Compound; Space group; System; lab value; Theory; Result
EuGeN2; P3m1; -; -; DFT-PBEsol; "mean Fermi velocity 0.948 10⁵ m/s; largest spin moment on one atom 6.381 μB"
cadmium zinc sulfide (CdZnS2); P-4m2; -1% strain applied along the [110] axis; -; DFT-PBEsol; volume 21.6 Å³ per atom
scandium aluminum nitride (Sc4Al3N7); C2/m; -; -; DFT-r2SCAN; "density 4.204 g/cm³; mean distance to the nearest neighbour 2.058 Å; lattice constant a 10.16 Å; lattice constant b 3.082 Å; lattice constant c 9.089 Å; β of the conventional cell 94.90 °"
wurtzite AlAs; -; -; AlAs (F-43m): band gap 2.16 eV (approximate); MS2; calculated band gap 2.11 eV